Calculated properties

Calculations on CsZnF3 [Pm-3m] with r²SCAN yield a formation energy of -2.75 eV atom⁻¹.
With r²SCAN, we obtain for Na5Mn24O48 [P4/m] a formation energy of -2.05 eV atom⁻¹.